First-principles data

KScMg$_{2}$F$_{8}$ [Cm] / WC / mean atomic volume 13.1 Å³/atom
orthorhombic SiSe$_{2}$ / r2SCAN+D3(BJ) / calculated smallest direct gap 2.292 eV
YScGaN$_{3}$ [Imm2] / PBEsol / conduction-band effective mass 0.33 m_e
TiTaN$_{2}$ [P$\bar{3}$m1] / r2SCAN / formation energy from the elements -1.35 eV atom⁻¹
Pb$_{2}$ZrTiO$_{6}$ [Pmm2], started as Pmm2 / PBEsol+U (remark: doubtful: the cell is unstable against strain in DFT) / bulk modulus 112 GPa [experimental value: PbZr0.5Ti0.5O3 (alloy): bulk modulus = 76 GPa (ceramic, sample possibly porous)]
BaFe$_{2}$PBi [I4mm] / PBEsol / ρ$_{calc}$ 7.847 g cm⁻³ / average nearest-neighbor distance 2.477 Å / lattice parameter a 3.884 Å / lattice constant c 13.72 Å / average nearest-neighbor distance at the 4-coordinate Bi site 2.569 Å
Mo$_{3}$AgS$_{3}$ [P6$_{3}$/m] / LDA / mean atomic volume 16.6 Å³/atom
Ga5AlBi6 [P3m1] / PBEsol / ρ$_{calc}$ 7.104 g cm⁻³ / average nearest-neighbor distance 2.738 Å / lattice parameter a 4.472 Å / lattice constant c 21.99 Å / average nearest-neighbor distance at the 4-coordinate Bi site 2.742 Å